With TASK, we obtain for an O vacancy with added SH near the interface of amorphous HfO2 on amorphous In2O3 (0.6 Å into the amorphous In2O3 from interface 1) (remark: one site in one model; the glass itself may hold the carrier; the passivant doesn't stay bonded at the defect; includes a wider rearrangement of the stack; its depth differs with its charge; the same calculation in HSE06 missed its lab check) a transition level above valence band of amorphous In2O3 (+6/+5) of 0.83 eV and a transition level above valence band of amorphous In2O3 (+5/+3) of 0.66 eV.